## Pb2SnS2Te in P-3m1, neutral Te-on-S antisite, 24-atom cell
LDA results
remark: doubtful: the k-points may have missed a band edge, or a crossing of bands
calculated widest gap near the Fermi level: 0.261 eV
calculated gap between filled and empty levels: 0.261 eV

## TiMnFe4 in F-43m, cubic, neutral iron vacancy, 24-site supercell
optB88-vdW results
density of states within about 0.4 eV of the Fermi level: 1.195 states/eV per atom
spin polarisation near the Fermi level: 11.48 %
net spin moment of the cell: 34.09 μB
largest spin moment on one atom: 3.248 μB

## Mg3Cd3Se4Te2 in P3m1, trigonal, bismuth substituting for selenium (site 1 of 4), 1-in-16 replacement
HSE06 results
remark: doubtful: a missing or small moment may come from starting with too little spin, or none
calculated widest gap near the Fermi level: 1.032 eV
net spin moment of the cell: 0.000 μB
largest spin moment on one atom: 0.000 μB

## Ni6TiSi4 in P-6m2, hexagonal
HSE06 results
volume: 12 Å³/atom

## NbRhCoGa in F-43m, (110) surface, 8.6 Å film
PBEsol results
density of states within about 0.2 eV of the Fermi level: 0.840 states/eV per atom
spin polarisation near the Fermi level: 2.42 %
largest spin moment on one atom: 0.384 μB

## LaRuGe in P4/nmm, tetragonal, (100)-oriented surface, slab thickness = 12.9 Å
r²SCAN results
mean distance to the nearest neighbour: 2.616 Å
distance between the film's outermost nuclei: 11.48 Å
shortest distance between two atoms: 2.466 Å

## MgSO4 (magnesium sulfate) in I41/amd, tetragonal, (110)-oriented surface, slab thickness = 11.6 Å
PBEsol results
ionization potential: 8.0 eV

## Nb5Au2 in I4/mmm, tetragonal, neutral oxygen in an interstitial position, Nb-rich limit, 35-atom supercell
r²SCAN results
formation energy: -3.8 eV

## BaPd2Au in R-3m, rhombohedral
r²SCAN+SOC results
remark: doubtful: it includes the strain energy of another functional's geometry
formation energy: -0.6 eV/atom

## YS2 (yttrium disulfide) in P-1, triclinic
PBEsol results
shear modulus (Hill average): 30.34 GPa
Young's modulus (Hill average): 80.46 GPa
Poisson's ratio (Hill average): 0.326
longitudinal speed of sound in a polycrystal: 5.541 km/s
transverse speed of sound in a polycrystal: 2.816 km/s
elastic Debye temperature: 334.6 K

## TiCoNiZn in I-4m2, tetragonal, iridium substituting for cobalt, 1-in-8 replacement
r²SCAN results
substitution energy: -1.0 eV

## Cs5HBr4 in Fmmm, orthorhombic, chlorine substituting for bromine (site 2 of 2), 1-in-12 replacement
HSE06 results
remark: doubtful: the cells may differ in a second way, such as a distortion that only some of them made, so their differences needn't come from the stated change
calculated widest gap near the Fermi level: 3.599 eV
calculated gap between filled and empty levels: 3.599 eV

## Co2NiAl5 in I4mm, tetragonal, (100)-oriented surface, slab thickness = 4.0 Å
PBEsol results
density of states within about 0.2 eV of the Fermi level: 0.677 states/eV per atom

## SrCaO2 in P4/mmm
r²SCAN+D4 results
calculated widest gap near the Fermi level: 3.854 eV
calculated gap between filled and empty levels: 3.854 eV

## NpSi2 (neptunium disilicide) in C2/c, monoclinic, niobium substituting for neptunium, 1-in-8 replacement
vdW-DF2 results
density of states within about 0.4 eV of the Fermi level: 1.223 states/eV per atom
spin polarisation near the Fermi level: 4.74 %
net spin moment of the cell: 3.936 μB
largest spin moment on one atom: 3.588 μB

## HgZnTe2 in I-42d, tetragonal, (110)-oriented surface, slab thickness = 13.4 Å
PBEsol results
calculated smallest direct gap: 0.872 eV

## La2GeI2 in R-3m, rhombohedral
r²SCAN+D3(BJ)-ATM results
remark: doubtful
hole mass (harmonic mean over directions): 0.606 m_e

## Mo7RuN8 in P3m1, trigonal, carbon substituting for nitrogen (site 4 of 4), 1-in-16 replacement
r²SCAN results
lattice constant a: 5.740 Å
lattice constant c: 5.637 Å
mean distance from the doped site to its 6 nearest neighbours: 2.162 Å
change in volume per atom: 0.206 %

## LuScS2Br2, iodine substituting for bromine (next to 2 Lu) in a sheet, 1-in-12 replacement
HSE06 results
calculated widest gap near the Fermi level: 3.390 eV
calculated gap between filled and empty levels: 3.390 eV

## HfTiN2 in R-3m, rhombohedral, (11-20)-oriented surface, slab thickness = 9.3 Å
r²SCAN results
mean distance to the nearest neighbour: 2.097 Å
distance between the film's outermost nuclei: 7.663 Å
shortest distance between two atoms: 2.021 Å

## Ta4Mo3Ir in Pmmm, orthorhombic, neutral tantalum vacancy (next to 2 Ir and 6 Mo), pure-element reservoirs, 32-atom supercell
BLYP results
remark: doubtful: it includes the strain energy of another functional's geometry
formation energy: 3.1 eV

## La5Sb3Br in P63/mcm, hexagonal, neutral antimony antisite on the bromine site, 36-site supercell
r²SCAN+SOC results
density of states within about 0.4 eV of the Fermi level: 0.747 states/eV per atom

## InBi (indium bismuthide) in P4/nmm, tetragonal, hafnium substituting for indium, 1-in-16 replacement
vdW-DF3-opt1 results
density of states within about 0.4 eV of the Fermi level: 0.333 states/eV per atom

## CsScMnBr6 in P312, (11-20) surface, 3.4 Å film
HISS results
electron affinity: 2.7 eV